Calculations on Pm-3m RuAl(100) on C2/c Bi2Se3O10(11-1) with r2SCAN+rVV10 yield a shortest distance across of 1.91 Å and an interface dipole of -0.202 eV.